First-principles data

At the DFT-r2SCAN level, Cr1 Li1 O4 Rb1 [#173] (remark: signs depend on the cell's orientation) shows a piezoelectric constant e14 of -0.02 C/m², a piezoelectric constant e15 of 0.09 C/m², a piezoelectric constant e31 of 0.17 C/m² and a piezoelectric constant e33 of -0.23 C/m².

At the DFT-r2SCAN level, Ba1 Ge1 Mg3 N4 [#8] (remark: signs depend on the cell's orientation) shows a piezoelectric constant e11 of -0.09 C/m², a piezoelectric constant e12 of 0.05 C/m², a piezoelectric constant e13 of 0.23 C/m², a piezoelectric constant e15 of -0.25 C/m², a piezoelectric constant e24 of -0.36 C/m² and a piezoelectric constant e26 of 0.01 C/m².

According to r2SCAN and PBEsol+U, Ni1 S14 Si2 Y6 [#143] (remark: signs depend on the cell's orientation) has a piezoelectric constant e11 of 0.00 C/m², a piezoelectric constant e14 of 0.00 C/m², a piezoelectric constant e15 of 0.24 C/m², a piezoelectric constant e22 of 0.05 C/m², a piezoelectric constant e31 of 0.60 C/m² and a piezoelectric constant e33 of -2.05 C/m².

At the r2SCAN+rVV10 and r2SCAN level, Ag2 Mg1 Se4 Ti1 [#82] (remark: signs depend on the cell's orientation) shows a piezoelectric constant e14 of 0.26 C/m², a piezoelectric constant e15 of -0.08 C/m², a piezoelectric constant e31 of -0.02 C/m² and a piezoelectric constant e36 of 0.17 C/m².

According to r2SCAN+rVV10 and r2SCAN, CAs2O5 [P1] (remark: signs depend on the cell's orientation) has a piezoelectric constant e11 of -0.63 C/m², a piezoelectric constant e12 of -0.14 C/m², a piezoelectric constant e13 of -0.34 C/m², a piezoelectric constant e14 of 0.04 C/m², a piezoelectric constant e15 of -0.17 C/m² and a piezoelectric constant e16 of 0.02 C/m².

At the r2SCAN+U and HSE06 level, LaNiTeO6 [C2] (remark: signs depend on the cell's orientation) shows a piezoelectric constant e34 of -0.02 C/m² and a piezoelectric constant e36 of 0.15 C/m².

According to r2SCAN+rVV10 and r2SCAN, Bi1 O1 Sb1 Sr4 [#107] (remark: signs depend on the cell's orientation) has a piezoelectric constant e15 of 0.01 C/m², a piezoelectric constant e31 of -0.07 C/m² and a piezoelectric constant e33 of 1.18 C/m².

According to r2SCAN+rVV10 and r2SCAN, Ag6TaNbS8 [P-4m2] (remark: signs depend on the cell's orientation) has a piezoelectric constant e15 of -0.03 C/m² and a piezoelectric constant e31 of -0.03 C/m².

At the r2SCAN+rVV10 and r2SCAN level, half-Heusler LiMgBi [F-43m] (remark: signs depend on the cell's orientation) shows a piezoelectric constant e14 of 0.03 C/m².

At the DFT-r2SCAN level, Mo1 O4 Tl2 [#5] (remark: signs depend on the cell's orientation) shows a piezoelectric constant e34 of 0.12 C/m² and a piezoelectric constant e36 of -0.06 C/m².

At the r2SCAN and HSE06 level, La3NiGaS7 [P63] (remark: signs depend on the cell's orientation) shows a piezoelectric constant e14 of -0.07 C/m², a piezoelectric constant e15 of 0.09 C/m², a piezoelectric constant e31 of 0.19 C/m² and a piezoelectric constant e33 of -1.59 C/m².

According to r2SCAN+U and HSE06, In1 Mg2 O6 W1 [#1] (remark: signs depend on the cell's orientation) has a piezoelectric constant e21 of -0.47 C/m², a piezoelectric constant e22 of 0.17 C/m², a piezoelectric constant e23 of -0.09 C/m², a piezoelectric constant e24 of 0.30 C/m², a piezoelectric constant e25 of -0.16 C/m² and a piezoelectric constant e26 of 0.34 C/m².

At the DFT-r2SCAN level, Bi1 La2 O5 [#5] (remark: signs depend on the cell's orientation) shows a piezoelectric constant e34 of -0.10 C/m² and a piezoelectric constant e36 of 0.19 C/m².

According to DFT-r2SCAN, Be1 Cu2 Ge1 S4 [#121] (remark: signs depend on the cell's orientation) has a piezoelectric constant e14 of -0.07 C/m² and a piezoelectric constant e36 of -0.05 C/m².

At the r2SCAN+rVV10 and r2SCAN level, ordered Mg₀.₅Cd₀.₅Te [#122] (remark: signs depend on the cell's orientation) shows a piezoelectric constant e14 of 0.12 C/m² and a piezoelectric constant e36 of 0.11 C/m².

According to r2SCAN+U and HSE06, Ag1 Mn1 O7 V2 [#5] (remark: signs depend on the cell's orientation) has a piezoelectric constant e34 of 0.93 C/m² and a piezoelectric constant e36 of 1.03 C/m².